* Ir4MgZnAl2 (I4/mmm): OFR2 density of states within about 0.4 eV of the Fermi level 0.352 states/eV per atom, energy of mixing from Ir2ZnAl and Ir2MgAl in the P4/mmm structure -5.383 meV/atom
* As₈Au₃Ni (R3̄): r2SCAN+rVV10 density of states within about 0.4 eV of the Fermi level 0.406 states/eV per atom
* Mg₃Pd₂PtY₃ (P31m): LDA density of states within about 0.4 eV of the Fermi level 0.736 states/eV per atom
* AuLa₂Rh₃ (R3̄m), silver incorporated on the rhodium sublattice, substitution level 1/12: r2SCAN+SOC density of states within about 0.4 eV of the Fermi level 0.622 states/eV per atom